At the r²SCAN+rVV10 level, a neutral S atom on Si's site in Cl-covered Si(110) (1.25 nm² cell) (remark: includes a rearrangement of the surface; includes the strain of a crowded layer) shows an average S–host bond length for S in the sixth atomic layer of 2.46 Å.